First-principles data

At the HSE06 level, a Si_Hf-N_O pair in monoclinic hafnium(IV) oxide (remark: N_O–Si_Hf(+5) can rearrange into a lower defect; N_O–Si_Hf(+4) has rearranged away from the named sites) shows a transition level (5+/4+) above Ev of 0.16 eV and a transition level (5+/4+) below Ec of 5.53 eV. According to r2SCAN+rVV10 with HSE06 band edges, the point defect S_Cd in ordered CdTe0.75S0.25 [Pmm2] (Wyckoff site 1a, x = 0, y = 0, z = 0) (remark: further charges may be stable) has a donor level (+/0) above Ev of 0.19 eV, a donor level (+/0) below Ec of 1.16 eV, a transition level (0/2−) above Ev of 1.06 eV and a transition level (0/2−) below Ec of 0.29 eV. At the r2SCAN with HSE06 band edges level, interstitial F in ZnPdF6 [R-3] shows a donor level (+/0) above Ev of 0.86 eV, a donor level (+/0) below Ec of 3.01 eV, an acceptor level (0/−) above Ev of 2.88 eV and an acceptor level (0/−) below Ec of 0.99 eV. According to r2SCAN+rVV10 with HSE06 band edges, the point defect Si_V in Tl3VSe4 [I-43m] (remark: further charges may be stable) has a transition level (3+/+) above Ev of 0.33 eV, a transition level (3+/+) below Ec of 1.97 eV, a transition level (+/−) above Ev of 0.48 eV and a transition level (+/−) below Ec of 1.82 eV. At the r²SCAN level, a S_O-Al_Ga pair in β-gallium sesquioxide (remark: the host may rearrange around Al_Ga–S_O(+4)) shows a transition level (4+/2+) above Ev of 0.28 eV. At the HSE06 level, the point defect Vac_Sr in strontium thioaluminate (SrAl2S4) [Fddd] (8b position, fractional coordinates 0.12, 0.12, 0.62) shows a transition level (0/2−) above Ev of 1.25 eV and a transition level (0/2−) below Ec of 3.56 eV. According to DD-RSH-CAM, Li on Zn's site in Zn2TeSe [P3m1] (site 1a at 0 0 0) has an acceptor level (0/−) above Ev of 0.08 eV and an acceptor level (0/−) below Ec of 1.89 eV. At the r2SCAN with HSE06 band edges level, interstitial Zr in BaZrF6 [Cmme] (remark: further charges may be stable) shows a transition level (4+/3+) above Ev of 5.00 eV, a transition level (4+/3+) below Ec of 3.71 eV, a triple donor level (3+/2+) above Ev of 6.59 eV, a triple donor level (3+/2+) below Ec of 2.12 eV, a double donor level (2+/+) above Ev of 6.69 eV and a double donor level (2+/+) below Ec of 2.02 eV. According to r2SCAN with HSE06 band edges, the point defect Vac_O in (H3O)LiSO4 [Pna21] (Wyckoff site 4a, x = 0.01, y = 0.3, z = 0.47) (remark: further charges may be stable) has a transition level (2+/0) above Ev of 2.84 eV and a transition level (2+/0) below Ec of 4.85 eV. According to DD-RSH-CAM, the point defect H_i in quartz-type boron arsenate has a transition level (+/−) above Ev of 5.70 eV and a transition level (+/−) below Ec of 3.28 eV. According to r2SCAN+rVV10 with HSE06 band edges, the point defect Cu_i in t-tellurium has a donor level (+/0) above Ev of 0.60 eV and a donor level (+/0) below Ec of 0.00 eV. According to r2SCAN with HSE06 band edges, the point defect F_S in BiGaIr2S6 [P21/m] (2e Wyckoff site, (x, y, z) = (0.05, 0.25, 0.8)) has a transition level (+/−) above Ev of 0.88 eV and a transition level (+/−) below Ec of 0.76 eV. According to r2SCAN with HSE06 band edges, Si on Li's site in LiSi2N3 [Cmc21] has an acceptor level (0/−) above Ev of 4.49 eV, an acceptor level (0/−) below Ec of 2.02 eV, a double acceptor level (−/2−) above Ev of 4.55 eV, a double acceptor level (−/2−) below Ec of 1.96 eV, a triple acceptor level (2−/3−) above Ev of 5.62 eV and a triple acceptor level (2−/3−) below Ec of 0.89 eV. According to r2SCAN with HSE06 band edges, Mg on W's site in wolframite-type MgWO4 [P2/c] has an acceptor level (0/−) above Ev of 1.64 eV, an acceptor level (0/−) below Ec of 3.21 eV, a double acceptor level (−/2−) above Ev of 1.94 eV, a double acceptor level (−/2−) below Ec of 2.90 eV, a triple acceptor level (2−/3−) above Ev of 3.29 eV and a triple acceptor level (2−/3−) below Ec of 1.56 eV. At the HSE06 level, Se on Br's site in C12H18Br4 [Cc] (site 4a at 0.29 0.46 0.64) shows a donor level (+/0) above Ev of 0.08 eV, a donor level (+/0) below Ec of 5.28 eV, an acceptor level (0/−) above Ev of 2.95 eV and an acceptor level (0/−) below Ec of 2.41 eV. At the r2SCAN with HSE06 band edges level, the point defect Li_i in α-PbO2-type tin(IV) oxide [Pbcn] shows a donor level (+/0) above Ev of 3.11 eV and a donor level (+/0) below Ec of 0.02 eV.